r2SCAN+rVV10 gives a wurtzite AlN(0001) capacitor with short-circuited W(110) electrodes (8 cation planes thick, bcc W strained to fit the film, abrupt single-domain model, polarized from bottom to top, with one N vacancy in the layer of cation plane 7 from the bottom, one per 42 Å², neutral cell) (remark: not checked against measurements) an uncorrected vacancy formation energy referenced to N2 at 0 K of 5.26 eV, a defect-induced Bader electron gain of the bottom electrode's own atoms of 0.08 and a defect-induced Bader electron gain of the top electrode's own atoms of 0.20.
RPBE on r2SCAN+rVV10 geometries predicts that a wurtzite Al0.67Sc0.33N(0001) capacitor with short-circuited Al(111) electrodes (8 cation planes thick, ordered alloy with zigzag chains of the rarer cation, fcc Al strained to fit the film, abrupt single-domain model, polarized from bottom to top, with one N vacancy in the layer of cation plane 5 from the bottom, one per 55 Å², neutral cell) (remark: not checked against measurements; an electrode reconstructed) has an uncorrected vacancy formation energy referenced to N2 at 0 K of 3.96 eV.
LDA on r2SCAN+rVV10 geometries gives a capacitor at V = 0 (film: wurtzite Al0.67Sc0.33N (0001), both electrodes: TiN (111) with Ti termination) (8 cation planes thick, ordered alloy with zigzag chains of the rarer cation, rock-salt TiN strained to fit the film, abrupt single-domain model, polarized from bottom to top, with one N vacancy in the layer of cation plane 7 from the bottom, one per 55 Å², neutral cell) (remark: not checked against measurements; the electrode is strained by up to 5.6%) an uncorrected vacancy formation energy referenced to N2 at 0 K of 4.37 eV.
PBEsol with a finer k-mesh on r2SCAN+rVV10 geometries predicts that a ferroelectric Pca2_1 HfO2(111) film sandwiched between Ru(0001) electrodes under short-circuit conditions (6 cation planes thick, hcp Ru strained to fit the film, abrupt single-domain model, polarization counted from cubic fluorite, polarized from bottom to top, with one O vacancy just under cation plane 3 from the bottom (by its place in the cubic fluorite), on a site that is fourfold in the bulk, one per 45 Å², neutral cell) (remark: not checked against measurements) has an uncorrected vacancy formation energy referenced to O2 at 0 K of 6.20 eV.